[PBE+D3(BJ)] zirconium(IV) telluride in P-3m1, no. 164, bromine replacing tellurium, under -0.75% of biaxial strain in the (0001) plane, 5.56% Br: lattice constant a = 3.846 Å, lattice constant c = 6.589 Å, mean distance from the doped site to its 3 nearest neighbours = 2.803 Å, change in volume per atom = 0.361 %
[GGA-PBE] SnTiSSe3, phosphorus replacing sulfur in a sheet, 1 in 6: lattice constant a = 3.607 Å, lattice constant b = 6.566 Å, height between the outermost atoms = 3.295 Å, mean distance from the doped site to its 2 nearest neighbours = 2.428 Å, change in area per atom = -0.900 %
[GGA-PBE] NbVC2 in R-3m, no. 166: lattice constant a = 3.074 Å, lattice constant c = 14.90 Å, density = 6.858 g/cm³, mean distance to the nearest neighbour = 2.147 Å, shortest distance between two atoms = 2.128 Å
[GGA-PBE] ordered Ga0.5Al1.5O3 in R3, no. 146, silicon replacing aluminum (site 1 of 3), 16.7% Si: lattice constant a = 4.900 Å, lattice constant c = 13.32 Å, mean distance from the doped site to its 6 nearest neighbours = 1.834 Å, change in volume per atom = 1.731 %
[GGA-PBEsol] PdSeS in P21/c: lattice constant a = 5.591 Å, lattice constant b = 5.687 Å, lattice constant c = 7.476 Å, β of the conventional cell = 91.44 °
[GGA-PBE] ordered MgTe0.5Se0.5 in P-4m2, no. 115, iodine replacing tellurium, 1 in 8: lattice constant a = 4.434 Å, lattice constant c = 6.269 Å, mean distance from the doped site to its 4 nearest neighbours = 2.996 Å, change in volume per atom = 0.966 %
[GGA-PBEsol] ordered Sn0.25Si0.75 in Fmm2, no. 42: lattice constant a = 4.017 Å, lattice constant b = 9.613 Å, lattice constant c = 10.16 Å, density = 3.435 g/cm³, mean distance to the nearest neighbour = 2.414 Å, mean distance from Si to its 4 nearest neighbours = 2.444 Å
[GGA-PBEsol] ordered Ge0.5Si0.5O2 in Cmmm, no. 65, under +2% of biaxial strain in the (001) plane ({001} on the underlying tetragonal axes): lattice constant a = 6.183 Å, lattice constant b = 6.252 Å, lattice constant c = 2.754 Å
[GGA-PBEsol] Si2CGe in R3m, no. 160: lattice constant a = 3.347 Å, lattice constant c = 18.24 Å, density = 3.964 g/cm³, mean distance to the nearest neighbour = 2.031 Å, shortest distance between two atoms = 1.909 Å
[GGA-PBEsol] TaScCO in P-6m2, no. 187: lattice constant a = 3.113 Å, lattice constant c = 10.74 Å
[r²SCAN] Sc2AgNaTe4 in P4/mmm, no. 123: lattice constant a = 6.006 Å, lattice constant c = 5.913 Å, density = 5.693 g/cm³, mean distance to the nearest neighbour = 2.956 Å, mean distance from Te to its 6 nearest neighbours = 2.987 Å
[GGA-PBEsol] Ga2In5N7 in R3m, no. 160: lattice constant a = 3.422 Å, lattice constant c = 59.01 Å